Computed values

monoclinic Ba3Bi (P21/m, No. 11) was studied in r2SCAN+rVV10, where its C46 equals 0.4 GPa. Within r2SCAN, Tb3CuGeSe7 (P63) (remark: 4f levels left out) is found to have a hull distance of 0.0 meV per atom and a volumetric mass density of 6.87 g/cm^3. Experiment gives Tb3CuGeSe7 (P63) a density of 6.985 g/cm³ (hexagonal, calculated from X-ray cell). Within r2SCAN+rVV10 shifted to the HSE06 gap, monoclinic C13H8F2N4S (C2/c, No. 15) is found to have a theoretical E_onset − Eg of 0.02 eV, a direct optical absorption onset E_onset at 10 μm⁻¹ of 2.67 eV, an α at 589 nm (direct transitions only) of 0.00 per μm and an ideal solar cell efficiency for a 0.5 μm thick absorber with direct absorption only of 13.0 %. monoclinic PdSe2 (C2/m, No. 12) was studied in r2SCAN, where its N(EF) equals 0.47 per eV per atom.